DFT results

At the r2SCAN ΔSCF level, a Ga atom (with a share of the trapped electrons; neighbours O at 1.85, 1.87 and 1.90 Å; nearest metal In at 2.65 Å; 1.79 Å from the defect) at an O vacancy (charge 0; the missing O was bonded to 3 In and 1 Ga; nearest metals In at 1.7 Å, Ga at 1.8 Å, In at 2.4 Å, In at 2.6 Å and Zn at 3.3 Å) in low-density amorphous InGaZnO₄ (5.53 g/cm³) (remark: not checked against measurements; a learned potential made the glass) shows a Ga 2p binding energy relative to the average for gallium in the defect-free film of -0.62 eV.